the gas-phase silylation NbCl5 + SiHCl3 → Nb(SiCl3)Cl4 + HCl was studied in PBE0-D3(BJ)//ωB97X-D3(BJ) (remark: not checked against measurements), where its reaction enthalpy at 298 K equals 87.9 kJ/mol.
Within ωB97M-V//PBE0-D3(BJ), the gas-phase reaction Bi(OMe)3 + NH3 → Bi(NH2)(OMe)2 + MeOH (remark: not checked against measurements) is found to have a reaction enthalpy at 298 K of 34.1 kJ/mol, a Gibbs energy of reaction at 298 K and 1 bar of 24 kJ/mol, a Gibbs energy of reaction at 500 K and 1 bar of 18 kJ/mol and a Gibbs energy of reaction at 700 K and 1 bar of 12 kJ/mol.
Within PBE0-D3(BJ), the gas-phase reaction Ge(OiPr)2 → Ge(OH)(OiPr) + propene (remark: not checked against measurements) is found to have a reaction enthalpy at 298 K of 68.0 kJ/mol and a reaction entropy at 298 K and 1 bar of 176 J/(mol K).
the gas-phase reaction CH3NCHC(CH2)OH → CH2CCHNCH2 + H2O was studied in PBE0-D3(BJ) (remark: not checked against measurements), where its reaction enthalpy at 298 K equals 163.6 kJ/mol and its reaction entropy at 298 K and 1 bar equals 163 J/(mol K).
the bimolecular gas-phase exchange SiF₄ + AlH(CH₃)₂ → SiHF₃ + Al(CH₃)₂F was studied in PBE0-D3(BJ)//ωB97X-D3(BJ) (remark: not checked against measurements), where its reaction enthalpy at 298 K equals -52.8 kJ/mol.
Within r²SCAN-D4//ωB97X-D3(BJ), the addition WOCl₄(g) + SiH₄(g) → WH(SiH₃O)Cl₄(g) (remark: not checked against measurements) is found to have a reaction enthalpy at 298 K of 9.9 kJ/mol.
Within ωB97M-V//PBE0-D3(BJ), the gas-phase reaction GeMe3Et → GeHMe3 + C2H4 (remark: not checked against measurements) is found to have a reaction enthalpy at 298 K of 116.2 kJ/mol, a Gibbs energy of reaction at 298 K and 1 bar of 73 kJ/mol, a Gibbs energy of reaction at 500 K and 1 bar of 43 kJ/mol and a Gibbs energy of reaction at 700 K and 1 bar of 14 kJ/mol.
the gas-phase reaction Co(EtCp)2 → Co + [CH3][CH2][C]1[CH][CH][CH]([CH]2[CH][CH][CH][C]2[CH2][CH3])[CH]1 was studied in optB88-vdW//PBE0-D3(BJ) (remark: not checked against measurements; a ground state's spin is unsure), where its reaction enthalpy at 298 K equals 480.5 kJ/mol.
the gas-phase reaction Sc(N(CH3)2)3 → ScH(N(CH3)2)2 + CH3NCH2 was studied in ωB97M(2)//PBE0-D3(BJ) (remark: not checked against measurements), where its reaction enthalpy at 298 K equals 194.3 kJ/mol.
Within PW6B95-D3(BJ)//ωB97X-D3(BJ), the bimolecular gas-phase abstraction step H + SnCl₂ → SnCl + HCl is found to have a reaction enthalpy at 298 K of -26.1 kJ/mol.
the gas-phase reaction Mg(NEtMe)2 → MgH(NEtMe) + MeN=CHMe was studied in CCSD(T)//PBE0-D3(BJ) (remark: not checked against measurements), where its reaction enthalpy at 298 K equals 125.5 kJ/mol.
gas-phase Si₂H₆ activation by Ir(acac)(cod) leading to the oxidative addition product Ir(SiH₃)₂(acac)(cod) (acac: acetylacetonate, cod: 1,5-cyclooctadiene) was studied in PBE0-D3(BJ)//ωB97X-D3(BJ) (remark: the same calculation in ωB97M-V missed its lab check on transition metals' reaction enthalpies), where its reaction enthalpy at 298 K equals -71.5 kJ/mol.
the gas-phase oxidative addition Rh(C2H4)(acac) + NH3 → RhH(C2H4)(acac)(NH2) (acac: acetylacetonate) was studied in PW6B95-D3(BJ)//ωB97X-D3(BJ) (remark: the same calculation in ωB97M-V missed its lab check on transition metals' reaction enthalpies), where its reaction enthalpy at 298 K equals -11.4 kJ/mol.
Within PBE0-D3(BJ)//ωB97X-D3(BJ), the gas-phase reaction C6H5NH2 + Si(OH)(OSiH3)3 → H2O + Si(OSiH3)3(NHC6H5) (second reactant: a molecular model of a lone silanol; surface modeled: silica) (remark: not checked against measurements) is found to have a reaction enthalpy at 298 K of 31.0 kJ/mol.
the gas-phase reaction Mo(EtCp)2H2 + H2 → Mo(EtCp)H3 + EtCpH was studied in ωB97M-V//PBE0-D3(BJ) (remark: not checked against measurements; unsure, as CCSD(T) disagrees; a ground state's spin is unsure), where its reaction enthalpy at 298 K equals 321.0 kJ/mol, its Gibbs energy of reaction at 298 K and 1 bar equals 284 kJ/mol, its Gibbs energy of reaction at 500 K and 1 bar equals 258 kJ/mol and its Gibbs energy of reaction at 700 K and 1 bar equals 234 kJ/mol.
the gas-phase reaction cod → cyclo[CCCH2CH2CHCHCH2CH2] + H2 (cod: 1,5-cyclooctadiene) was studied in PBE0-D3(BJ) (remark: not checked against measurements), where its reaction enthalpy at 298 K equals 217.8 kJ/mol and its reaction entropy at 298 K and 1 bar equals 125 J/(mol K).
Within ωB97M-V//PBE0-D3(BJ), the gas-phase reaction InMe2(OiPr) + HF → InMe2F + iPrOH (remark: not checked against measurements) is found to have a reaction enthalpy at 298 K of -45.1 kJ/mol, a Gibbs energy of reaction at 298 K and 1 bar of -55 kJ/mol, a Gibbs energy of reaction at 500 K and 1 bar of -63 kJ/mol and a Gibbs energy of reaction at 700 K and 1 bar of -71 kJ/mol.
the bimolecular oxidative-addition reaction between Pt(CH₃)₂(g) and SiH₂Cl₂(g) producing Pt(SiH₂Cl)(CH₃)₂Cl(g) was studied in PBE0-D3(BJ)//ωB97X-D3(BJ) (remark: the same calculation in ωB97M-V missed its lab check on transition metals' reaction enthalpies), where its reaction enthalpy at 298 K equals -88.3 kJ/mol.
the gas-phase insertion GaF3 + SiH2 → Ga(SiH2F)F2 was studied in r²SCAN-D4//ωB97X-D3(BJ), where its reaction enthalpy at 298 K equals -329.6 kJ/mol.
Within ωB97M-V//ωB97X-D3(BJ), the gas-phase reaction Cu(acac)2 + Zn(C₂H₅)₂ → Cu(C₂H₅)(acac) + Zn(C₂H₅)(acac) (acac: acetylacetonate) (remark: not checked against measurements) is found to have a reaction enthalpy at 298 K of 12.6 kJ/mol, a Gibbs energy of reaction at 100 °C and 1 bar of 2.9 kJ/mol, a Gibbs energy of reaction at 200 °C and 1 bar of 0.4 kJ/mol, a Gibbs energy of reaction at 300 °C and 1 bar of -2.2 kJ/mol and a Gibbs energy of reaction at 400 °C and 1 bar of -4.8 kJ/mol.
the gas-phase reaction RuCp(allyl)(CO) + H2 → RuCpH(CO) + propene was studied in CCSD(T)//PBE0-D3(BJ) (remark: not checked against measurements), where its reaction enthalpy at 298 K equals 143.6 kJ/mol.
the bimolecular gas-phase exchange ZrF₄ + AlH₃ → ZrHF₃ + AlH₂F was studied in PW6B95-D3(BJ)//ωB97X-D3(BJ) (remark: not checked against measurements), where its reaction enthalpy at 298 K equals 32.0 kJ/mol.
Within PBE0-D3(BJ)//ωB97X-D3(BJ), the bimolecular gas-phase exchange ScBr₃ + BH₃ → ScHBr₂ + BH₂Br (remark: not checked against measurements) is found to have a reaction enthalpy at 298 K of 130.8 kJ/mol.
the bimolecular oxidative-addition reaction between RhCl(PF₃)₂(g) and N₂H₄(g) producing Rh(NH₂)₂Cl(PF₃)₂(g) was studied in PW6B95-D3(BJ)//ωB97X-D3(BJ) (remark: the same calculation in ωB97M-V missed its lab check on transition metals' reaction enthalpies; a species has a lower, rearranged form; the path may end in a higher isomer of the product; a species is a high-lying triplet, not what would really form), where its reaction enthalpy at 298 K equals 0.8 kJ/mol.
the gas-phase reaction Si(iPr)(NMe2)3 → SiH(NMe2)3 + propene was studied in r²SCAN-D4//PBE0-D3(BJ) (remark: not checked against measurements), where its reaction enthalpy at 298 K equals 113.9 kJ/mol.
the abstraction reaction Zn(C₂H₅)₂ + CH₃ → Zn(CH₃CH)(C₂H₅) + CH₄ in the gas phase was studied in PW6B95-D3(BJ)//ωB97X-D3(BJ), where its reaction enthalpy at 298 K equals -45.8 kJ/mol.
Within r²SCAN-D4//ωB97X-D3(BJ), the gas-phase reaction MoO2Br2 + Si(OH)2(OSiH3)2 → MoO(OSi(OH)(OSiH3)2)(OH)Br2 (second reactant: a molecular model of a geminal silanol; surface modeled: silica) (remark: not checked against measurements) is found to have a reaction enthalpy at 298 K of -34.1 kJ/mol.
Within r²SCAN-D4//ωB97X-D3(BJ), the bimolecular gas-phase exchange SiH₂I₂ + Zn(C₂H₅)₂ → SiHI₂CH₂CH₃ + ZnH(C₂H₅) (remark: not checked against measurements) is found to have a reaction enthalpy at 298 K of -41.3 kJ/mol.
the gas-phase reaction ZnH(OMe) → Zn + MeOH was studied in CCSD(T)//PBE0-D3(BJ) (remark: not checked against measurements), where its reaction enthalpy at 298 K equals 29.7 kJ/mol.
the gas-phase reaction Ta(NtBu)(NEtMe)3 + HF → Ta(NtBu)F(NEtMe)2 + HNEtMe was studied in ωB97M-V//PBE0-D3(BJ) (remark: not checked against measurements), where its reaction enthalpy at 298 K equals -92.3 kJ/mol, its Gibbs energy of reaction at 298 K and 1 bar equals -108 kJ/mol, its Gibbs energy of reaction at 500 K and 1 bar equals -120 kJ/mol and its Gibbs energy of reaction at 700 K and 1 bar equals -131 kJ/mol.
Within CCSD(T)//PBE0-D3(BJ), the gas-phase reaction MoF3 → MoF2 + F is found to have a reaction enthalpy at 298 K of 521.4 kJ/mol.
the protolytic ligand substitution of ScCl₃(g) with (CH₃)₂NNH₂(g) that produces Sc(CH₃N(CH₃)NH)Cl₂(g) and releases HCl(g) was studied in PBE0-D3(BJ)//ωB97X-D3(BJ) (remark: the same calculation in ωB97M-V missed its lab check on transition metals' reaction enthalpies), where its reaction enthalpy at 298 K equals 13.9 kJ/mol.